First-principles data

## Sm5Ir2O12 (samarium iridium oxide) (C2/m)
r2SCAN shifted to the HSE06 gap results
static index of refraction (electronic only): 2.54
electronic part of the relative permittivity (ε_el): 6.60
index of refraction n for 589 nm light: 1.58
double refraction at long wavelengths: 0.937
birefringence Δn at 589 nm: 1.885
photon energy at which the direct absorption coefficient reaches 1 μm⁻¹: 0.95 eV